Computed values

r²SCAN gives an In atom (bonded to 5 O; to 6 O without the defect; 2.41 Å from the defect) at an O vacancy holding two H (charge +2; as one H on metal and a hydroxyl; the missing O was bonded to 3 In and 1 Zn; nearest metals In at 2.0 Å, In at 2.3 Å, In at 2.4 Å, Zn at 2.4 Å and Zn at 3.0 Å) in InGaZnO₄ in the amorphous phase (remark: not checked against measurements; a learned potential made the glass; without the cell's charged background, about 0.2 eV higher per unit of positive charge; with the core hole its sign may differ) an In 1s binding energy shift without final-state effects, relative to the In average in the defect-free film of 0.51 eV and an In 1s binding energy shift in the initial-state approximation, relative to the same atom without the defect of 0.60 eV.
r²SCAN gives an In atom (bonded to 5 O; to 6 O without the defect; 3.67 Å from the defect) at interstitial H (charge -1; as H on metal; nearest metals Zn at 1.6 Å, In at 1.8 Å, In at 3.2 Å, In at 3.4 Å and Ga at 3.5 Å) in amorphous In-Ga-Zn oxide (In:Ga:Zn = 2:1:1) (remark: not checked against measurements; a learned potential made the glass; usually not the lowest form at this charge; includes a lasting rearrangement of the glass; without the cell's charged background, about 0.2 eV higher per unit of positive charge; with the core hole its sign may differ) an In 1s binding energy shift without final-state effects, relative to the In average in the defect-free film of 0.04 eV and an In 1s binding energy shift in the initial-state approximation, relative to the same atom without the defect of 0.08 eV.
r²SCAN gives an In atom (bonded to 5 O; to 6 O without the defect; 2.48 Å from the defect) at an O vacancy holding two H (charge +2; as one H on metal and a hydroxyl; the missing O was bonded to 2 In and 1 Zn; nearest metals Zn at 1.9 Å, In at 2.0 Å, In at 2.3 Å, In at 3.2 Å and In at 3.4 Å) in a-In-Zn-O (cation ratio In:Zn = 1:1) (remark: not checked against measurements; a learned potential made the glass; without the cell's charged background, about 0.2 eV higher per unit of positive charge; with the core hole its sign may differ) an In 1s binding energy shift without final-state effects, relative to the In average in the defect-free film of 0.55 eV and an In 1s binding energy shift in the initial-state approximation, relative to the same atom without the defect of 0.34 eV.